formula & symmetry & system & experimental value & method & remark & E$_{surf}$ [J m⁻²] \\
\hline
trigonal B4 N3 P1 & P3m1, trigonal & (11$\bar{2}$0) surface, film thickness 6.7 Å & - & LDA & doubtful: it includes the strain energy of another functional's geometry & 0.8 \\
rock-salt niobium carbide & - & (110) surface, film thickness 6.3 Å & NbC (Fm-3m): mean surface energy = 2.35 J/m² & MEAM (force field) & - & 2.6 \\
cubic In2 Li1 Ru1 & Fm$\bar{3}$m, cubic & (110) surface, film thickness 9.1 Å & - & r2SCAN & doubtful: it includes the strain energy of another functional's geometry & 1.0 \\
tetragonal Al2 Co1 Ni1 & P4/mmm, tetragonal & (110) surface, film thickness 10.2 Å & - & SevenNet-0 (machine-learned potential) & - & 1.4 \\
hexagonal germanium telluride (GeTe) & P6$_{3}$/mmc, hexagonal & (10$\bar{1}$0) surface, film thickness 11.0 Å & - & PW91 & doubtful: it includes the strain energy of another functional's geometry & 0.2 \\
Ge4S3Se5 & C2 & (100) surface, 5.1 Å film & - & MACE-MPA-0 (machine-learned potential) & - & 0.3 \\
orthorhombic ordered WGe$_{0.5}$Si$_{1.5}$ & Amm2, orthorhombic & (010) surface, film thickness 11.5 Å & - & r2SCAN & - & 2.3 \\
tetragonal Fe2 Ni3 Ru1 & P4/mmm, tetragonal & (110) surface, film thickness 3.5 Å & - & PBEsol & - & 2.7 \\